Simulation summary

formula	symmetry	theory	electronic permittivity by r2SCAN
La3NdHf4O14	R-3m	r2SCAN	4.30
tetragonal Ba2AgScO4	P4/mmm	r2SCAN	4.48
monoclinic RbAgS3	C2/c	r2SCAN	4.97
tetragonal ordered Hg0.5Cd0.5S	P-4m2	r2SCAN	7.36
calcium ferrite-type strontium scandate	-	r2SCAN	4.19
chalcopyrite MgSiAs2	I-42d	r2SCAN	8.69
monoclinic Tl2CdTe2	P2_1/c	r2SCAN	11.86
tetragonal Ag2BeSnTe4	I-4	r2SCAN	10.75
rhombohedral ZnAlSbTe	R3m	r2SCAN	9.06
MgSn2O5	Cmcm	r2SCAN	3.52
hexagonal SrZn4O5	P6_3mc	r2SCAN	4.24
monoclinic Ag4HgSi2S7	Cc	r2SCAN	6.44